Simulation summary

Q: What does rev-vdW-DF2 give for CHCHC(ads) on O-precovered Ir(111) with an O areal density of 3.9 × 10^14 cm⁻² (1.03 nm² cell) (remark: this method missed its lab check on clean surfaces)?
A: The E$_{f}$ (vs. CH$_{4}$(g), H$_{2}$(g)) is 3.38 eV and the change in adsorbate binding energy from the clean surface (positive = weakened, negative = strengthened) is 0.46 eV.

Q: What does transition-state theory on r2SCAN+rVV10 give for the reaction O-H* + WCl5 → O-WCl4* + HCl at a full inhibitor layer of acetic acid (bound by AcOH + OH* → C2H3O2* + H2O; 5.4 per nm²) on non-crystalline Al$_{2}$O$_{3}$ with 7.2 surface OH groups per square nanometer (1.11 nm² cell, gas at 10 Pa) (remark: not checked against measurements; a surface atom is drawn up, over an unknown barrier; an unconfirmed saddle; one patch of a glass that a learned potential made; other bonds change too; the reference layer relaxed to a lower form; the slab has a lower form; with estimated vibrations)?
A: The log10 of net reaction events per site per second at 250 °C, disregarding competing reactions is -16.2, the log10 of net reaction events per site per second at 400 °C, disregarding competing reactions is -12.7 and the log10 of net reaction events per site per second at 550 °C, disregarding competing reactions is -10.5.

Task: estimate the harmonic transition-state theory on optB88-vdW//rev-vdW-DF2 result for the elementary step MoO$_{2}$(NH)* → MoO$_{2}$* + NH* on the Mo/N termination of β-Mo$_{2}$N(001) (remark: the same calculation in rev-vdW-DF2 missed its lab check on barriers).
Answer: log10 k$_{fwd}$ (s⁻¹) at 200 °C 3.5, log10 k$_{fwd}$ (s⁻¹) at 300 °C 5.2, log10 k$_{fwd}$ (s⁻¹) at 400 °C 6.3 and 300 °C reverse rate constant per site at unit coverages, log10(k/s⁻¹) 1.8

Task: estimate the HSE06 on r2SCAN geometries result for an O atom (bonded to 3 Ga; 2.84 Å from the defect) at an O vacancy (charge 0; the missing O was bonded to 1 In and 2 Ga; nearest metals Ga at 1.6 Å, Ga at 1.7 Å, In at 2.0 Å, Ga at 3.0 Å and Ga at 3.3 Å) in In-Ga-Zn oxide (amorphous, 1:4:1 metal atomic ratio) (remark: such values missed their lab check; a learned potential made the glass).
Answer: ¹⁷O NMR quadrupolar coupling parameter C_Q 5.09 MHz

Task: estimate the DFT-HSE06 result for a Si dangling bond (backed by two N and one O) with added O near the interface of SiO2 on Si3N4 (0.7 Å into the amorphous Si3N4 from interface 2) (remark: one site in one model).
Answer: net spin magnetic moment in charge state 0 1 μB, nearest-neighbour distance of the O atom (O–Si), q = 0 1.631 Å, IAO charge of the O atom, charge state 0 -0.52 e and largest atomic Hirshfeld spin population, on O, charge state 0 0.79 μB

Task: estimate the HSE06 on r2SCAN geometries result for an O atom (bonded to 2 Ga and 1 Zn; to 2 Ga and 2 Zn without the defect; 3.46 Å from the defect) at an O vacancy holding one H (charge -1; as H on metal; the missing O was bonded to 1 Ga and 3 Zn; nearest metals Zn at 1.5 Å, Zn at 1.6 Å, Zn at 1.8 Å, Zn at 2.0 Å and Zn at 3.3 Å) in a-Ga-Zn-O (cation ratio Ga:Zn = 1:2) (remark: such values missed their lab check; a learned potential made the glass; metals trap two of the electrons, and in HSE06 such forms are almost never as stable as charge +1).
Answer: ¹⁷O NMR quadrupolar coupling parameter C_Q 4.87 MHz

Task: estimate the transition-state theory on optB88-vdW//r2SCAN+rVV10 result for the reaction Ru(EtCp)2 → C14H17Ru* + H* (by C-H scission, on the surface's metal atoms; Ru(EtCp)2 = bis(ethylcyclopentadienyl)ruthenium) at a full inhibitor layer of N,N-dimethylaniline (bound by PhNMe2 → C8H10N* + ½ H2; 2.2 per nm²), less one molecule per cell, on clean (100)-oriented TiN surface (1.78 nm² cell, gas at 10 Pa) (remark: not checked against measurements; a higher saddle may lie on the way; an unconfirmed saddle; assumes that the H is carried off; its electronic state is in doubt; with estimated vibrations).
Answer: log10 of net reaction events per site per second at 150 °C, disregarding competing reactions -16.5, log10 of net reaction events per site per second at 250 °C, disregarding competing reactions -11.1 and log10 of net reaction events per site per second at 350 °C, disregarding competing reactions -9.2

Q: What does DFT-r2SCAN give for B substituting for Si at the coincidence interface of Si-terminated CoSi2(111) with Si-terminated 3C-SiC(111) (one solute atom per 1.10 nm², matched at 9:13 surface cells, rotated by 13.9°, SiC strained by 1.5% and 1.5%) (remark: not checked against measurements; an idealized interface, with no sites tried inside the SiC)?
A: The substitutional-solute segregation energy to the CoSi$_{2}$ fracture surface from bulk CoSi$_{2}$ (negative for favorable segregation) is -0.78 eV.

Q: What does DFT (LDA) give for Fe-doped monoclinic HfO$_{2}$ (P21/c) with Fe on 12.5% of cation sites and charge-compensating vacancies on 3.12% of O sites (stress-free, one quasi-random Hf28Fe4O62 cell) (remark: not checked against measurements)?
A: The calculated E$_{gap}$ (counting any defect levels) is 0.42 eV.

Q: What does harmonic transition-state theory on r2SCAN+rVV10//rev-vdW-DF2 give for the reaction CHCHCHCCHCH* → CHCHCHC* + C2H2* on Ru(10-11) (remark: the same calculation in rev-vdW-DF2 missed its lab check on barriers)?
A: The log10 k$_{fwd}$ (s⁻¹) at 200 °C is 4.4, the log10 k$_{fwd}$ (s⁻¹) at 300 °C is 5.9, the log10 k$_{fwd}$ (s⁻¹) at 400 °C is 7.0 and the 300 °C reverse rate constant per site at unit coverages, log10(k/s⁻¹) is -0.9.

Task: estimate the transition-state theory on r2SCAN-D4//PBE0-D3(BJ) result for the gas-phase reaction Hf(NEtMe)4 + HF → HfF(NEtMe)3 + HNEtMe (remark: not checked against measurements; the reactants first form a complex; a lower saddle may have been missed; the barrier from the reactants' complex may be much higher; at the collision or kT/h limit).
Answer: log10(k′/s⁻¹), with k′ the pseudo-first-order rate constant at 100 Pa co-reactant and 200 °C 6.9 and log10(k′/s⁻¹), with k′ the pseudo-first-order rate constant at 100 Pa co-reactant and 300 °C 6.9

Task: estimate the r2SCAN+rVV10 result for tetragonal (P42/nmc) Hf0.5Zr0.5O2 with Sc on 6.25% of the cation sites, compensating vacancies on 1.56% of the O sites and uncompensated vacancies on 1.56% of the O sites (stress-free, one quasi-random Hf15Zr15Sc2O62 cell) (remark: this method missed its lab check).
Answer: energy relative to the polar orthorhombic Pca2_1 phase 24.3 meV per formula unit